Calculated properties

Hf4ZrC2N3 (I4mm), Va_Zr[0] center, calculated in a cell of 50 atoms / r2SCAN / average outward displacement of the defect's nearest neighbors 0.070 angstrom / maximum atomic displacement in the host lattice 0.122 angstrom